With harmonic transition-state theory on optB88-vdW//rev-vdW-DF2, we obtain for the reaction HCOOH* → CHOH* + O* on Rh(111) precovered with 9.9 F per nm² (1.01 nm² cell) (remark: the same calculation in rev-vdW-DF2 missed its lab check on clean surfaces' barriers; the barrier may be too high, as the path starts above the reactants' lowest state; only an estimate, as no saddle converged) a log10 of the forward rate constant in s⁻¹ (200 °C) of -15.6, a log10 of the forward rate constant in s⁻¹ (300 °C) of -10.7, a log10 of the forward rate constant in s⁻¹ (400 °C) of -7.2, a log10 of the backward rate constant in s⁻¹ (300 °C, per site at unit coverages) of -1.9 and a log10 of the reaction probability per collision from the gas (300 °C, if the layer doesn't block it) of -15.1. With harmonic transition-state theory on optB88-vdW//rev-vdW-DF2, we obtain for H2* dissociation to 2 H* on Ru(0001) pre-covered with 6.9 Cl atoms/nm² (1.02 nm² cell) (remark: the same calculation in rev-vdW-DF2 missed its lab check on clean surfaces' barriers) a log10 of the forward rate constant in s⁻¹ (200 °C) of 7.8, a log10 of the forward rate constant in s⁻¹ (300 °C) of 8.2, a log10 of the forward rate constant in s⁻¹ (400 °C) of 8.4 and a log10 of the backward rate constant in s⁻¹ (300 °C, per site at unit coverages) of 8.7.